| Compound | Space group | Method | Volume [Å3/atom] |
|---|---|---|---|
| CsFe2F7 | Cmcm | r2SCAN+U | 16.4 |